HSE06-D3(BJ) gives the band of the antisymmetric N-H stretch of NH2 bonded to Si (2 modes per cell) at the reacting site after the step N-H* + HfCl4 → N-HfCl3* + HCl on SiO$_2$(101) (α-cristobalite, 4.9 NH$_2$/nm²) (simulation cell of 1.6 nm²) (remark: not checked against measurements; one of several forms of this termination; the product may have lower forms) an infrared intensity (per cell, field normal to the surface) of 5.1 km/mol. DFT (PBEsol) gives the band of the rock of NH2 bonded to two Si (one mode per cell) at the reacting site before the step N-MoF5* + NH3 → N-MoF4(NH2)* + HF (earlier: MoF6 binds at N-H and loses F as HF; one surface proton had also moved) on β-Si$_3$N$_4$(0001) covered with NH$_2$ (6.0 nm⁻²) and NH (6.0 nm⁻²) (simulation cell of 1.5 nm²) (remark: not checked against measurements; rough, from few k-points) an infrared intensity (per cell, summed over both in-plane directions) of 34 km/mol. r2SCAN+rVV10 predicts that the band of the antisymmetric deformation of CH3 bonded to Si (6 modes per cell) at the reacting site after the step O-H* + SiMe3(NMe2) → O-SiMe3* + HNMe2 on Si(111) with each topmost Si atom capped by a single OH group (simulation cell of 1.2 nm²) (remark: not checked against measurements; an idealized termination; the product may have lower forms) has an infrared intensity (per cell, field normal to the surface) of 10 km/mol. r2SCAN+rVV10 predicts that the band of the antisymmetric deformation of CH3 bonded to Ir (2 modes per cell) at the reacting site before the step Me* + H* → CH4 (earlier: CH4 dissociates at a bond to H) on uncovered (111) face of iridium (simulation cell of 1.0 nm²) (remark: not checked against measurements) has an infrared intensity (per cell, field normal to the surface) of 0.0 km/mol. r2SCAN+rVV10 gives the band of the symmetric Mo-Cl stretch of Cl bonded to Mo (mixed with the motion of the slab's own bonds; skeletal bend at Mo bonded to three Cl and two O; one mode per cell) at the reacting site after the step O-MoCl4* + H2O → O-MoCl3(OH)* + HCl (earlier: MoCl5 binds at O-H and loses Cl as HCl) on hydroxylated α-Al$_2$O$_3$(0001) surface with 15.3 bridging OH groups per nm² (simulation cell of 1.4 nm²) (remark: not checked against measurements; the product may have lower forms; less sure, as it couples to atoms that were held) an infrared intensity (per cell, field normal to the surface) of 12 km/mol. rev-vdW-DF2 predicts that the band of the skeletal bend at N bonded to two C and two Ru (mixed with the antisymmetric Ru-N stretch of N bonded to two C and two Ru; the lower in wavenumber of 2 such; one mode per cell) at the reacting site after the step SiMe3(NMe2) → SiMe3* + NMe2* on Ru(0001)-(2×2)-O (hcp hollow, 1/4 ML) (simulation cell of 1.0 nm²) (remark: not checked against measurements; the product may have lower forms) has an infrared intensity (per cell, field normal to the surface) of 0.0 km/mol. DFT (PBEsol) gives the band of the symmetric Si-C stretch of CH3 bonded to Si (one mode per cell) at the reacting site after the step O-H* + SiMe3(NMe2) → O-SiMe3* + HNMe2 on GaAs(110) passivated with one OH group on every outermost Ga and one H atom on every outermost As (simulation cell of 1.4 nm²) (remark: not checked against measurements; the product may have lower forms; rough, from few k-points) an infrared intensity (per cell, summed over both in-plane directions) of 5.4 km/mol. DFT (PBEsol) predicts that the band of the O-H stretch of OH bonded to three La (7 modes per cell) on hexagonal La$_2$O$_3$(0001) hydroxylated to 10.0 OH groups per nm² (simulation cell of 1.2 nm²) (remark: not checked against measurements; one of several forms of this termination; rough, from few k-points) has an infrared intensity (per cell, summed over both in-plane directions) of 46 km/mol. r2SCAN+rVV10 gives the band of the bend of OH bonded to Ga and In (mixed with the W-F stretch of F bonded to W; the 4th highest in wavenumber of 4 such; one mode per cell) at the reacting site after the step O-H* + O-WF5* → (O)2WF4* + HF (earlier: WF6 binds at O-H and loses F as HF) on amorphous InGaZnO$_4$ surface carrying 6.9 × 10¹⁴ OH/cm² (simulation cell of 1.2 nm²) (remark: not checked against measurements; one small patch, and a learned potential made the glass; the product may have lower forms) an infrared intensity (per cell, field normal to the surface) of 2.4 km/mol. rev-vdW-DF2 predicts that the band of the symmetric Si-F stretch of F bonded to Mo and Si (one mode per cell) at the reacting site before the step F* + SiF3* → SiF4 (earlier: SiF4 dissociates at its bond to F) on uncovered (110) face of molybdenum (simulation cell of 1.1 nm²) (remark: not checked against measurements) has an infrared intensity (per cell, field normal to the surface) of 17 km/mol. DFT (PBEsol) gives the band of the skeletal bend at Si bonded to two C, N and O (2 modes per cell) at the reacting site after the step O-H* + SiMe2(NMe2)2 → O-SiMe2(NMe2)* + HNMe2 on (-111) facet of monoclinic HfO$_2$ hydroxylated to 2.3 terminal and 2.3 bridging OH sites per nm² (simulation cell of 1.3 nm²) (remark: not checked against measurements; the product may have lower forms; less sure, as it couples to atoms that were held) an infrared intensity (per cell, field normal to the surface) of 1.3 km/mol. rev-vdW-DF2 predicts that the band of the antisymmetric C-H stretch of CH3 bonded to Al (2 modes per cell) at the reacting site before the step Cl* + AlMe2* → AlMe2Cl (earlier: AlMe2Cl monomer dissociates at its bond to Cl) on uncovered (111) face of rhodium (simulation cell of 1.0 nm²) (remark: not checked against measurements) has an infrared intensity (per cell, field normal to the surface) of 0.2 km/mol. r2SCAN+rVV10 gives the band of the Mo-Cl stretch of Cl bonded to Mo (mixed with the skeletal bend at Mo bonded to Cl and three O; one mode per cell) at the reacting site after the step O-H* + MoO2Cl2 → O-MoO2Cl* + HCl on Si$_{0.5}$Ge$_{0.5}$(100) with each dimer bearing OH at its Si end and H at its Ge end, on alternating sides from dimer to dimer along the row (simulation cell of 1.2 nm²) (remark: not checked against measurements; one random arrangement of the alloy; the product may have lower forms) an infrared intensity (per cell, field normal to the surface) of 50 km/mol. DFT (PBEsol) predicts that the band of the free N-H stretch of hydrogen-bonded NH2 bonded to Ga (one mode per cell) at the reacting site after the step N-H* + HfCl4 → N-HfCl3* + HCl on GaN(10-10) passivated with one NH$_2$ group on every outermost Ga and one H atom on every outermost N (simulation cell of 1.0 nm²) (remark: not checked against measurements; the product may have lower forms) has an infrared intensity (per cell, field normal to the surface) of 0.0 km/mol. DFT (PBEsol) predicts that the band of the O-H stretch of weakly hydrogen-bonded OH bonded to Al (the lower in wavenumber of 2 such; 6 modes per cell) on AlN(0001), with OH on three in four of the top Al atoms and H2O on the rest (1.0 nm² cell) (remark: not checked against measurements; the slab has an unscreened polarization field; rough, from few k-points) has an infrared intensity (per cell, summed over both in-plane directions) of 1300 km/mol. rev-vdW-DF2 predicts that the band of the Mo-O stretch of O bonded to two Ga and Mo (mixed with the Ga-O stretch of O bonded to two Ga and Mo; skeletal bend at Ga bonded to five O; one mode per cell) at the reacting site after the step MoO2Cl2 → MoO2Cl* + Cl* on bare (010)-oriented β-Ga$_2$O$_3$ surface (simulation cell of 1.4 nm²) (remark: not checked against measurements; other bonds also changed, which the equation doesn't show; the product may have lower forms) has an infrared intensity (per cell, field normal to the surface) of 18 km/mol. r2SCAN+rVV10 gives the band of the Si-O stretch of O bonded to Hf and Si (one mode per cell) at the reacting site after the step O-H* + Hf(NMe2)4 → O-Hf(NMe2)3* + HNMe2 on 4H-SiC(0001), with one OH on each top Si atom (1.0 nm² cell) (remark: not checked against measurements; an idealized termination; the product may have lower forms) an infrared intensity (per cell, field normal to the surface) of 57 km/mol. rev-vdW-DF2 gives the band of the symmetric W-F stretch of F bonded to two W (mixed with the W-F stretch of F bonded to Mo and W; one mode per cell) at the reacting site after the step MoF6 → MoF5* + F* on uncovered (110) face of tungsten (simulation cell of 1.1 nm²) (remark: not checked against measurements; the product may have lower forms) an infrared intensity (per cell, field normal to the surface) of 1.0 km/mol. rev-vdW-DF2 gives the band of the Ge-H stretch of GeH bonded to three Ge (one mode per cell) beside the reacting site before the step PH3(g) → PH2* + H* (at two bonded surface atoms (bare Ge and bare Ge)) on otherwise H-covered Ge(110) (1.4 nm² cell) (remark: not checked against measurements) an infrared intensity (per cell, field normal to the surface) of 15 km/mol.